First-principles data

- Cr2XeF10 in P-1: r2SCAN+U+rVV10 mean atomic volume 14.5 Å³ per atom